Within PBEsol, tetragonal Al₃P₂As (space group P-4m2, No. 115) is found to have a transverse speed of sound in a polycrystal of 3.916 km/s and an elastic Debye temperature of 468.8 K. Within r2SCAN+D3(BJ), trigonal SrMg₂F₆ (space group P-31m, No. 162) is found to have a lowest optical phonon at the zone centre (negative if imaginary) of 103.5 cm⁻¹, a mean electronic relative permittivity of 1.961, a long-wavelength refractive index (mean over directions) of 1.400 and a birefringence (extraordinary less ordinary index) of -0.001. rhombohedral CsNa₂InCl₆ (space group R3, No. 146) was studied in r²SCAN, where its lowest optical phonon at the zone centre (negative if imaginary) equals 28.04 cm⁻¹, its mean electronic relative permittivity equals 2.622, its long-wavelength refractive index (mean over directions) equals 1.619 and its birefringence (extraordinary less ordinary index) equals -0.011. Within rMS-RPBEl, L12 TiRh₃ is found to have a calculated band gap of 0.00 eV. When it is measured, the band gap is 0 eV (a metal, no gap). trigonal Zr₃S₄Te₂ (space group P3m1, No. 156) (-2% biaxial strain in the (0001) plane) was studied in r2SCAN+D3(BJ), where its density of states within about 0.2 eV of the Fermi level equals 0.244 states/eV per atom, its energy relative to the unstrained cell equals 9.014 meV/atom and its mean in-plane stress, positive in tension equals -2.917 GPa. LaHCl2 (space group R3m) was studied in TASK, where its electron effective mass equals 4.43 electron masses. Within r²SCAN, ZrCoBi (space group F-43m) (+1% uniaxial strain along [110]) is found to have a calculated band gap of 1.13 eV. Within r2SCAN+rVV10, trigonal W₂MoSiC₄ (space group P3m1, No. 156) is found to have a formation energy of 0.35 eV per atom. Within HSE06, tetragonal B₂AsN (space group P-4m2, No. 115) (+1.5% biaxial strain in the (001) plane) is found to have a strain normal to the (001) plane of -0.674 %. Within HSE06, Ti3Mn (space group Immm) (remark: without LO-TO splitting) is found to have a highest zone-center phonon of 299 cm⁻¹. Within LC-ωPBE, rhombohedral BaSrBiVO₆ (space group R3, No. 146) (on the lattice of BaSrBiSbO6) is found to have a calculated band gap of 8.12 eV. cubic Ca₃MgTe₄ (space group Pm-3m, No. 221) was studied in r²SCAN, where its volume equals 31.2 Å³ per atom.